{"formula": "amorphous hydrogenated silicon carbonitride (a-SiCN:H) containing 39 at.% hydrogen (Si36N22C28H54 model)", "case": "reaction Si-C + HF → Si-F + H-C of one molecule with one Si-C bond, at one 1.85 Å bond picked as typical, with the attacked Si bonded to 1 H, 1 N and 2 C, and the leaving C to 1 H and 3 Si at angles of 106°, 110° and 116° to the bond, before the molecule comes", "xc": "r2SCAN+rVV10", "remark": "the glass is a bond-switching model", "Bader charge of the attacked Si [e]": 2.83, "Bader charge of the leaving C [e]": -2.12}